Computed values

Hf₃W₂ in R3̄m
functional: HSE06 hybrid DFT
volume per atom: 20 Å^3/atom

ZrCuZn₂ in F4̄3m
functional: DFT-LDA
volume per atom: 14 Å^3/atom

Nb₂Mo₄CuPt in Pmmm
functional: PET-OMat-S (machine-learned potential)
volume per atom: 16 Å^3/atom

Cd₂SiSeS₃ in P1
functional: DFT (PBEsol)
volume per atom: 23 Å^3/atom

InNH2 in P3m1
functional: r2SCAN+rVV10
volume per atom: 13 Å^3/atom

Na₂ZnGeCl₆ in R3
functional: HSE06 hybrid DFT
volume per atom: 27 Å^3/atom

SrCa₃Mg₆Ga₂ in R3m
functional: MS-PBEl
volume per atom: 28 Å^3/atom

Ba₂CaF₆ in Immm
functional: DFT (PBEsol)
volume per atom: 17 Å^3/atom

Ga₄TeSeS₂ in Cm
functional: SCAN+rVV10
volume per atom: 25 Å^3/atom

Lu₂S₂BrI in Pmm2
functional: HSE06+D3
volume per atom: 31 Å^3/atom

ZnIn₃PTe₃Se in P1
functional: BEEF-vdW
volume per atom: 32 Å^3/atom

Ba2SiGeO6 in P21
functional: DFT (PBEsol)
volume per atom: 16 Å^3/atom